Simulation summary

Calculations on a neutral Ta vacancy (site 1 of 2) in MgHfTa2O8 (space group C2) (24-atom cell, from the pure elements) with PW91 (remark: doubtful: it includes the strain energy of another functional's geometry) yield a defect formation energy of 16.18 eV.
Calculations on a (100) film of Au3 K2 (t ≈ 7 Å, outermost Au atoms replaced with Ag) with DFT (PBEsol) (remark: doubtful) yield a density of states within about 0.2 eV of the Fermi level of 0.306 states/eV per atom.